Computed values

* W3MoTe8 in No. 187: DFT (LDA) (remark: doubtful) m_h* (harmonic average over directions) 1.286 m_e
* In2AlN3 in No. 71: DFT-r2SCAN m_h* (harmonic average over directions) 0.541 m_e, G_VRH 124.8 GPa, aggregate Young's modulus Y (VRH) 311.6 GPa, polycrystalline Poisson's ratio ν (Hill average) 0.249, longitudinal sound velocity v_l (polycrystalline) 7.126 km s⁻¹